Calculated properties

dangling bond of N3≡Si• type near the Si₃N₄ interface with both polar faces of Al₀.₂₅Ga₀.₇₅N, 1.0 Å inside the a-Si₃N₄ layer, measured from interface 2 with the N-face (0001̄) of Al₀.₂₅Ga₀.₇₅N / DFT-HSE06 (remark: one site in one model; shallow levels aren't counted) / stable charge with the Fermi level at the VBM of Al0.25Ga0.75N 1 e / stable charge with the Fermi level at the CBM of Al0.25Ga0.75N -1 e
an O vacancy near the interface of Al2O3 on Al0.25Ga0.75N(0001), 3.6 Å into the amorphous Al2O3 from interface 1, the Ga face, (0001), of Al0.25Ga0.75N against Al2O3, at a site bonded to 3 Al / DFT-HSE06 (remark: one site in one model; shallow levels aren't counted; includes a wider rearrangement of the stack; a lower structure may be missing) / stable charge with the Fermi level at the VBM of Al0.25Ga0.75N 2 e / stable charge with the Fermi level at the CBM of Al0.25Ga0.75N 0.00 e